DFT results

1. amorphous SiO2 with 4.1 OH per nm², band of the skeletal bend at CH bonded to two C and Hf (the lower in wavenumber of 2 such; 2 modes per cell) at the reacting site before the step O-H* + O-Hf(C5H5)(NMe2)2* → (O)2Hf(C5H5)(NMe2)* + HNMe2 (earlier: HfCp(NMe2)3 binds at O-H and loses NMe2 as HNMe2), 1.5 nm² cell: PBEsol (remark: such values missed their lab check in r2SCAN+rVV10; one small patch, and a learned potential made the glass) intensity-weighted harmonic frequency ΣI_iω_i/ΣI_i 613 cm^-1
2. hydrogen-terminated silicon (100)-(2×1) with one hydrogen atom at each end of every dimer, band of the bend of SiH bonded to three Si (4 modes per cell) at the reacting site before the step Si-H* + HfI4 → Si-HfI3* + HI, 1.2 nm² surface cell: r²SCAN+rVV10 intensity-weighted harmonic frequency ΣI_iω_i/ΣI_i 619 cm^-1, harmonic frequency of the deuterated isotopologue (D replacing H) 458 cm^-1